We ran HSE06 on r2SCAN geometries on a Zn atom (bonded to 4 O at 1.90 to 2.12 Å) in amorphous In-Ga-Zn-O (In:Ga:Zn = 3:2:1) (defect-free, quenched sample 4) (remark: such values missed their lab check; a learned potential made the glass) and found that its C_Q(⁶⁷Zn) is 26.8 MHz.
When a Zn atom (bonded to 4 O; 3.60 Å from the defect) at interstitial H (charge +1; as a hydroxyl; nearest metals Zn at 2.4 Å, Ga at 2.4 Å, Zn at 2.5 Å, Zn at 2.7 Å and Ga at 2.9 Å) in amorphous Ga-Zn-O with Ga:Zn = 1:2 is calculated with r2SCAN meta-GGA (remark: such values missed their lab check; a learned potential made the glass), the C_Q(⁶⁷Zn) is 24.5 MHz and the quadrupolar asymmetry parameter ηQ is 0.31.